Calculated properties

BeBaF4 in F-43m, cubic
functional: HSE06
calculated electronic band gap: 8.01 eV

wurtzite-stannite HgCu2SiSe4
functional: HSE06
calculated electronic band gap: 1.05 eV